DFT results

* Ga1 In1 O4 Zn1 [P2/m], Cr_Ga, Ga and Zn ordered in rows, charge 0, spin 3/2, about Cs symmetry, nucleus: Zn with 4 O at 1.98 to 2.01 Å, 3.35 Å from the atom with the most spin, mean of 2 alike: HSE06 (remark: the isotropic part lacks core polarization) zinc-67 hyperfine interaction along the principal axis of weakest coupling 2.62 MHz, ⁶⁷Zn principal hyperfine coupling constant (intermediate in magnitude) 2.65 MHz, ⁶⁷Zn HFC tensor eigenvalue of greatest magnitude 3.24 MHz
* wurtzite ZnO [P63mc], vacancy of O next to a vacancy of Zn, charge +1, spin 1/2, about C1 symmetry, nucleus: Zn with 4 O at 1.93 to 2.00 Å, 2.0 Å from the atom with the most spin, the higher in isotropic coupling's size of 2 such: HSE06 (remark: the isotropic part lacks core polarization) zinc-67 hyperfine interaction along the principal axis of weakest coupling -14.0 MHz, ⁶⁷Zn principal hyperfine coupling constant (intermediate in magnitude) -20.7 MHz, ⁶⁷Zn HFC tensor eigenvalue of greatest magnitude -21.5 MHz